Calculated properties

Cr2Cu3F17 in C2/m by r²SCAN+U+rVV10 => density 4.06 g/cm³
KSb in P21/c by DFT-r2SCAN => density 3.46 g/cm³, energy above competing phases -40 meV/atom, cohesive energy 2.28 eV/atom [observed: density = 3.52 g/cm³ (X-ray)]
Cd2OTe in I-42d by DFT-r2SCAN => density 6.43 g/cm³, energy above competing phases 125 meV/atom, cohesive energy 2.60 eV/atom
O2SZn3 in P61 by r²SCAN+rVV10 => density 5.20 g/cm³, energy above competing phases 71 meV/atom, cohesive energy 3.67 eV/atom
B2HfNiO6 in R-3 by r²SCAN+U => density 6.09 g/cm³, energy above competing phases 0 meV/atom
CaFe3NiSi4Y in Pmm2, without spin polarization by DFT-r2SCAN => density 5.21 g/cm³, cohesive energy 4.83 eV/atom, states at Fermi level 0.556 per eV per atom
Sc2Ge in P-62m, no spin by DFT-r2SCAN => density 4.36 g/cm³, cohesive energy 4.72 eV/atom, states at Fermi level 1.133 per eV per atom
LaNbO6Pt in P21/c by DFT-r2SCAN => density 7.46 g/cm³, energy above competing phases 106 meV/atom, cohesive energy 6.06 eV/atom
Pd4Sb4Sc3Ti in P-43m by DFT-r2SCAN => density 7.23 g/cm³, energy above competing phases 30 meV/atom, cohesive energy 4.60 eV/atom, states at Fermi level 0.37 per eV per atom
B2Fe2OsY in P6422 by DFT-r2SCAN => density 9.29 g/cm³, cohesive energy 6.00 eV/atom, states at Fermi level 0.324 per eV per atom
Cu3MnInSnO6 in C2 by r²SCAN+U => density 6.01 g/cm³, energy above competing phases 28 meV/atom
ScMn4C3 in P4/mmm by DFT-r2SCAN => density 6.05 g/cm³, energy above competing phases 252 meV/atom, cohesive energy 4.96 eV/atom, states at Fermi level 0.39 per eV per atom
TlSb in P21/c by r²SCAN+rVV10 => density 8.45 g/cm³, cohesive energy 2.55 eV/atom, states at Fermi level 0.152 per eV per atom
Au3GaSe4Zn in Pm by r²SCAN+rVV10 => density 8.61 g/cm³, energy above competing phases 84 meV/atom, cohesive energy 3.33 eV/atom, states at Fermi level 0.14 per eV per atom
S3Sn in P3121 by r²SCAN+rVV10 => density 2.58 g/cm³, energy above competing phases 218 meV/atom, cohesive energy 3.35 eV/atom
KMgMnF6 in Cccm by r²SCAN+U => density 3.12 g/cm³, energy above competing phases 60 meV/atom